DFT results

[r²SCAN] wurtzite CdSe [P6_3mc, hexagonal], shear strain of +4.5% between the [11-20] and [0001] directions: effective mass of electrons = 0.10 m_0 [observed: unstrained CdSe (wurtzite, P63mc): electron mass 0.13 m_e (300 K)]
[r2SCAN+D3(BJ)] W3S5Se [P3m1]: effective mass of electrons = 0.43 m_0
[r2SCAN+D4] triclinic C18H10Cl2O2S2 [P-1, triclinic], 0.5 GPa (remark: doubtful): effective mass of electrons = 5.31 m_0
[rVV10] monoclinic C8H8BrNSe2 [P2_1, monoclinic]: effective mass of electrons = 2.11 m_0
[mTASK] orthorhombic Na2CdBr4 [Cmmm, orthorhombic], -2.25% axial strain in the [001] direction: effective mass of electrons = 0.72 m_0
[HSE12s+SOC] monoclinic C6H8Cl2N2Ni [P2/c, monoclinic]: effective mass of electrons = 1.99 m_0
[GGA-PBEsol] orthorhombic PbAl2HfO6 [Amm2, orthorhombic]: effective mass of electrons = 0.73 m_0
[vdW-DF2] monoclinic PSeCl [P2_1/m, monoclinic]: effective mass of electrons = 0.51 m_0
[r²SCAN] monoclinic ordered InGa0.5Al0.5O3 [Cm, monoclinic], +1% (010) biaxial strain: effective mass of electrons = 0.26 m_0
[vdW-DF-cx] COTe [R3m], +2% uniaxial strain along [11-20] (remark: doubtful): effective mass of electrons = 1.19 m_0
[GGA-PBEsol] rhombohedral ordered Sr0.5Ca0.5SO4 [R-3, rhombohedral], uniaxially strained by +1.6% along [0001], zero transverse strain: effective mass of electrons = 0.49 m_0
[HSE] CaHfN2O8 [P-3] (remark: doubtful): effective mass of electrons = 3.74 m_0
[HSE] monoclinic K2HgSnS4 [C2, monoclinic] (remark: doubtful: it relaxed to a cell whose proportions differ from the given one's by over 8%): effective mass of electrons = 0.35 m_0
[HSE] tetragonal LiZn2AlSe4 [I-4, tetragonal]: effective mass of electrons = 0.19 m_0
[r²SCAN] orthorhombic ordered Cs2CaCl2I0.5Br1.5 [Amm2, orthorhombic], -0.5% axial strain in the [010] direction: effective mass of electrons = 0.38 m_0
[GGA-PBEsol] cubic KTaO3 [Pm-3m, cubic], (110) plane strained biaxially by +1%, remaining dimensions unchanged: effective mass of electrons = 0.39 m_0 [observed: unstrained KTaO3 (perovskite, Pm-3m): electron mass 0.8 m_e (density-of-states, Seebeck coefficient)]
[GLLB-SC] B2O3-I, +3% axial strain in the [0001] direction (remark: doubtful: the k-points may have missed a band edge, or a crossing of bands): effective mass of electrons = 1.70 m_0
[r2SCAN+D3(BJ)] triclinic C16H8N2 [P-1, triclinic], 4 GPa: effective mass of electrons = 1.40 m_0
[HSE] triclinic CuFeCl3Br [P1, triclinic] (remark: doubtful): effective mass of electrons = 7.31 m_0
[WC] monoclinic Pb2Hf2ZrO8 [C2/m, monoclinic], 5 GPa (remark: doubtful): effective mass of electrons = 1.11 m_0
[LDA] monoclinic C5H8NO3PS [P2_1/c, monoclinic], 3 GPa (remark: doubtful): effective mass of electrons = 6.22 m_0
[TASK] GaAl4AsSb4 [Imm2] (remark: doubtful): effective mass of electrons = 0.19 m_0
[MVS] C2BiO3 [C2/m] (remark: doubtful): effective mass of electrons = 2.44 m_0
[GGA-PBEsol] hexagonal NaCuS [P6_3/mmc, hexagonal]: effective mass of electrons = 0.09 m_0
[N12] monoclinic Pb5CdSn2Te8 [Cm, monoclinic]: effective mass of electrons = 0.23 m_0
[GGA-PBEsol] In4AlP3Sb2 [Imm2], at 8 GPa: effective mass of electrons = 0.12 m_0
[WC] tetragonal BaZrO3 [I4/mcm, tetragonal], shear strain of +4.5% between the [100] and [001] directions: effective mass of electrons = 0.49 m_0
[vdW-DF-C09] Hf3ZrO8 [P-4m2]: effective mass of electrons = 0.97 m_0
[LDA] tetragonal NaMgSb [P4/nmm, tetragonal]: effective mass of electrons = 0.39 m_0
[GGA-PBEsol] cubic AgYPo2 [Fd-3m, cubic]: effective mass of electrons = 0.11 m_0
[GGA-PBEsol] cubic Cs2SnF6 [Fm-3m, cubic]: effective mass of electrons = 0.72 m_0
[r²SCAN] wolframite-type MgMoO4: effective mass of electrons = 1.82 m_0